Calculated properties

bcc Mo Σ3 (112)[1-10] symmetric tilt grain boundary containing Sn solute, replacing Mo at the most compressed boundary site, coverage of one solute atom per 0.73 nm² by r2SCAN (remark: this method missed its lab check) => impurity segregation energy with respect to the substitutional position in bulk Mo (negative = attractive) 0.00 eV